Ca6Pt5Ag, (010) film, about 7 Å thick ({110} on the underlying cubic axes) / PBEsol (remark: doubtful) / mean density of states in a window of roughly ±0.2 eV centred on EF 0.275 states/eV per atom
WMoSiGe3 [Cm, #8], neutral germanium vacancy defect (Vac_Ge) (next to 3 Ge, 3 Mo, 2 Si and 2 W), 36-atom cell, from the pure elements / PET-OMat-S (machine-learned potential) / formation energy E_f 1.30 eV